## W2In2O5 (space group P21, #4)
DFT-r2SCAN results
net moment: 0.00 μB per atom

## CoBaTe3 (space group Pnma, #62)
DFT-r2SCAN results
density: 6.50 g/cm³
cohesive energy: 3.50 eV/atom
states at Fermi level: 0.452 per eV per atom

## TiCuS2 (space group P-3, #147)
r²SCAN+rVV10 results
volume: 16.6 Å³ per atom

## TaLi2O3 (space group I4/mmm, #139)
DFT-r2SCAN results
energy of formation: -2.46 eV per atom

## MoCuO3 (space group C2/c, #15)
r²SCAN+U results
density: 6.40 g/cm³
energy above competing phases: 94 meV/atom
states at Fermi level: 0.14 per eV per atom

## TaFe6P4 (space group P-6m2)
DFT-r2SCAN results
net moment: 0.00 μB per atom

## Co2V2O7 (space group Fdd2)
r²SCAN+U results
largest atomic moment: 2.54 μB
magnetisation: 0.00 T
lead of parallel spins over the best other order: -2 meV per magnetic atom

## NbNa4O5 (space group P-1, #2)
DFT-r2SCAN results
energy of formation: -2.13 eV per atom

## FeLi2P4O12 (space group C2, #5)
DFT-HSE06 results
largest atomic moment: 3.44 μB
magnetisation: 0.00 T
lead of parallel spins over the best other order: -2 meV per magnetic atom

## Ba6Bi2O11 (space group P1)
DFT-r2SCAN results
volume: 19.4 Å³ per atom

## TiSrF6 (space group P2/c, #13)
DFT-HSE06 results
calculated least direct gap: 6.90 eV

## PtHf3C2 (space group C2/m, #12), (110) face
DFT-r2SCAN results
surface energy: 1.89 J/m²